At the HSE06 level, tetragonal Pt₅InGe (P4/mmm) (biaxially strained by +0.75% in the (001) plane) shows a calculated band gap of 0.0 eV.
According to HISS, rhombohedral Cr₂CdC (R3m) (fixed Cr₂AlC cell) has a calculated band gap of 0.0 eV.